## Cu$_{5}$Mg in C2/m, #12
PET-MAD-S 1.6 (machine-learned potential) results
formation enthalpy: -0.02 eV atom⁻¹

## Ba3FeRuO8 in R3m
PBEsol results
formation enthalpy: -1.98 eV atom⁻¹

## Sn2ZrF8 in C2/m, sheet, 1 layer
HSE06 results
remark: doubtful: it includes the strain energy of another functional's geometry
formation enthalpy: -3.03 eV atom⁻¹

## Al$_{5}$AsSe$_{3}$Te in Imm2, #44
PET-OMAD-S (machine-learned potential) results
formation enthalpy: -0.39 eV atom⁻¹

## BaHfSe$_{3}$ in Cmcm, #63
LDA results
remark: doubtful: it includes the strain energy of another functional's geometry
formation enthalpy: -1.57 eV atom⁻¹

## PtRu$_{4}$Sc$_{5}$ in P4/mmm, #123
HSE06 results
remark: doubtful: it includes the strain energy of another functional's geometry
formation enthalpy: -0.90 eV atom⁻¹

## Ni2Pd4Ge3 in Amm2
SOGGA results
formation enthalpy: -0.47 eV atom⁻¹

## IrCu8 in I4/mmm
PBEsol results
formation enthalpy: 0.06 eV atom⁻¹

## AlInSe$_{3}$ in Cc, #9
PBEsol results
formation enthalpy: -0.64 eV atom⁻¹

## Co$_{2}$CuTi$_{2}$ in P4/mbm, #127
PBEsol results
formation enthalpy: -0.26 eV atom⁻¹

## PdPt$_{5}$W$_{2}$ in C222, #21
PBEsol results
formation enthalpy: -0.25 eV atom⁻¹

## ScIn3Zn2N2 in Amm2
PET-MAD-S 1.6 (machine-learned potential) results
formation enthalpy: -0.23 eV atom⁻¹

## Cu$_{4}$PdPt$_{4}$ in I4/mmm, #139
PBEsol results
formation enthalpy: -0.08 eV atom⁻¹

## Pb$_{4}$S$_{7}$Sn$_{3}$ in R3m, #160
MS1 results
formation enthalpy: -0.41 eV atom⁻¹

## Al$_{3}$GaS$_{2}$Se$_{3}$ in Cm, #8
MACE-MPA-0 (machine-learned potential) results
formation enthalpy: -0.68 eV atom⁻¹

## PtSi$_{2}$Zr in Cmcm, #63
HSE06 results
remark: doubtful: it includes the strain energy of another functional's geometry
formation enthalpy: -0.95 eV atom⁻¹

## Hg$_{3}$STe$_{2}$ in I$\bar{4}$m2, #119
r2SCAN results
formation enthalpy: -0.17 eV atom⁻¹

## B3NPAs in Cm
PBEsol results
formation enthalpy: -0.13 eV atom⁻¹

## Ga$_{3}$PdSc$_{2}$ in P6$_{3}$/mmc, #194
LDA results
remark: doubtful: it includes the strain energy of another functional's geometry
formation enthalpy: -0.74 eV atom⁻¹

## Ba$_{3}$Sn$_{2}$SrTe$_{6}$ in P1, #1
PET-MAD-S 1.6 (machine-learned potential) results
formation enthalpy: -1.47 eV atom⁻¹

## MgZnSiO4 in Cm
WC results
formation enthalpy: -2.32 eV atom⁻¹

## tetragonal AgO$_{3}$Ta
PBEsol results
formation enthalpy: -2.04 eV atom⁻¹

## PtZn$_{3}$ in I4/mmm, #139
LDA results
remark: doubtful: it includes the strain energy of another functional's geometry
formation enthalpy: -0.40 eV atom⁻¹

## H$_{2}$Na$_{6}$SeTe in Fm$\bar{3}$m, #225
r2SCAN results
formation enthalpy: -0.81 eV atom⁻¹